Q: What does RPBE//r2SCAN+rVV10 give for the reaction Ca* + 2 HCl(g) + 2 CO(g) → Ca vacancy holding 2 H + CaCl2(CO)2(g) at a top Ca atom (originally bonded to 5 O) on clean CaO(100) surface (cell area 1.37 nm²) (remark: not checked against measurements)?
A: The overall reaction energy per atom removed is -0.87 eV.

Q: What does LAK with a full core hole on r2SCAN geometries give for an O atom (neighbours Ga at 1.83 Å (which has 4 O), Ga at 1.89 Å (4 O), In at 2.20 Å (5 O)) in In-Ga-Zn oxide (amorphous, 1:4:1 metal atomic ratio) (non-defective cell, melt-quench realization 3, spectrum broadened by 1 eV, photon energies calibrated using the experimental ZnO peak) (remark: not checked against measurements; a learned potential made the glass)?
A: The peak cross-section of the O K-edge absorption (1st of 4 peaks) is 1.29 Mb, the peak cross-section of the O K-edge absorption (2nd of 4 peaks) is 1.01 Mb, the peak cross-section of the O K-edge absorption (3rd of 4 peaks) is 0.73 Mb and the peak cross-section of the O K-edge absorption (4th of 4 peaks) is 0.41 Mb.

Q: What does harmonic transition-state theory on rev-vdW-DF2 give for the reaction ScBr2* + H* → ScBr* + HBr* on Sc/Si-terminated ScSi(010) (axes c < a < b) (remark: this method missed its lab check on barriers; no saddle, and the path may rise further)?
A: The log10 of the forward rate constant in s⁻¹ (200 °C, per site at unit coverages) is -21.5, the log10 of the forward rate constant in s⁻¹ (300 °C, per site at unit coverages) is -15.3 and the log10 of the forward rate constant in s⁻¹ (400 °C, per site at unit coverages) is -10.8.

Q: What does PBEsol ΔSCF on r2SCAN+rVV10 geometries give for an O atom (bonded to C and Ti, and to Ir of the surface; one of 3 alike) of intact adsorbed Ti(OMe)4 on bare Ir(111) (coverage 0.98 per nm²) (remark: not checked against measurements)?
A: The core-level O 1s binding-energy shift (relative to O bonded to C and Ti in gaseous Ti(OMe)4, after adding the adsorbate-free surface's work function) is -0.28 eV.